First-principles data

According to r²SCAN, one extra H2O molecule (intact or dissociated into two OH groups) in low-density a-InGaZnO4 (5.53 g/cm³) (Fermi level at the conduction band minimum, against water vapour) (remark: a learned potential made the glass; not checked against measurements, and a related check on crystals missed; without dispersion) has a standard deviation over sites beside voids of the formation energy (charge 0, as two hydroxyls) of 0.26 eV and a standard deviation over sites beside voids of the formation energy (charge 0, as a whole molecule) of 0.18 eV.